Calculated properties

Formula	Case	Functional	Remark	Gibbs energy change at 25 °C on going from the structure at the foot of the ωB97M-V barrier to the one at its top [kJ/mol]
aqueous cleavage of the Si-H bond of Si(OSiH3)3-H (a cluster model of silicon's native oxide) by two HF	3 further explicit waters, etchant at 1 mol/L, its parts already together, associative path	B3LYP-D4/C-PCM	this method missed its lab check	108.6